First-principles data

LDA run on Pd2Si [No. 139] (remark: without LO-TO splitting) finished: highest Γ-point phonon frequency = 311 cm-1